DFT results

[r2SCAN+rVV10] P42/mnm NiF2(101) on Pmn21 Te2SO7(110), fit 2: work of separation = 0.708 J m-2, shortest nearest-neighbour distance across the interface = 1.95 Å, potential step due to the interface dipole = 0.455 eV